{"formula": "Zn2HfSnO6", "sg": "R3", "case": "neutral Zn vacancy (V_Zn) (site 2 of 2), 40-atom supercell, elemental reference states", "xc": "GGA-PBE", "ΔEf [eV]": 5.13}
{"formula": "(0 0 1)-oriented AgFeAs surface", "sg": "P4/nmm", "case": "6.0 Å thick film", "xc": "GGA-PBEsol", "remark": "doubtful", "electron work function [eV]": 3.65}
{"formula": "Mg2SnO4", "sg": "Pbam", "xc": "SevenNet-0 (machine-learned potential)", "E_f [eV per atom]": -2.26}
{"formula": "PtSTe", "sg": "P63mc", "case": "sheet, 1 layer", "xc": "LDA", "theoretical Eg [eV]": 0.00}
{"formula": "(0 0 1)-oriented ordered Ge0.5Si0.5O2 surface", "sg": "P21", "case": "21.1 Å thick film", "xc": "HSE06@PBE", "theoretical Eg [eV]": 4.82}
{"formula": "(1 0 0)-oriented HfThSi2O8 surface", "sg": "I-4m2", "case": "3.4 Å thick film", "xc": "r²SCAN", "E_vac − E_VBM [eV]": 7.25}
{"formula": "(11-20)-oriented ordered Ge0.5Sn0.5S0.5Se0.5 surface", "sg": "R3m", "case": "8.0 Å thick film", "xc": "LDA", "remark": "doubtful: it includes the strain energy of another functional's geometry", "surface formation energy [J/m²]": 0.50}
{"formula": "ordered SnS1.5Se0.5", "sg": "P3m1", "case": "Sn-site Ge (Ge_Sn) (next to 3 S and 3 Se), site fraction 1/8", "xc": "PBE+D3(BJ)", "lattice constant a [angstrom]": 3.681, "lattice parameter c [angstrom]": 11.70, "average distance from the dopant site to its 6 nearest neighbors [angstrom]": 2.531, "ΔV/V (per-atom volumes) [%]": -1.679}
{"formula": "tetrataenite (NiFe)", "case": "(1 1 0) surface plane, 8.9 Å thick film", "xc": "WC", "net magnetic moment μ [μ_B/atom]": 1.71}
{"formula": "ordered Hf0.5Zr0.5O2", "sg": "Pmmn", "case": "Zr-site Ta (Ta_Zr), site fraction 1/8", "xc": "r2SCAN+rVV10", "remark": "doubtful: it includes the strain energy of another functional's geometry", "energy of substitution [eV]": 3.51}
{"formula": "BiSbTe3", "sg": "P2/m", "case": "sheet, 1 ML", "xc": "PBEsol+D3(BJ)", "conduction-band effective mass [m₀]": 0.10}
{"formula": "AlBAs2", "sg": "C2/m", "xc": "PET-MAD-S 1.6 (machine-learned potential)", "volume [A^3/atom]": 18.1}